We ran DFT-HSE06 on orthorhombic Ca₂Pb₄Te₃Se₃ (Pmmn, orthorhombic) (2 + 2 superlattice) and found that its mean Se–neighbor distance (6 nearest neighbors) is 3.116 Å.
We ran DFT-HSE06 on monoclinic MgPb₂SnSe₄ (C2/m, monoclinic) and found that its mean Se–neighbor distance (6 nearest neighbors) is 2.991 Å.
We ran DFT-HSE06 on monoclinic Ca₂Sn₄Se₃S₃ (P2/m, monoclinic) (1 + 1 superlattice) and found that its mean Se–neighbor distance (6 nearest neighbors) is 2.960 Å and its mean S–neighbor distance (6 nearest neighbors) is 2.960 Å.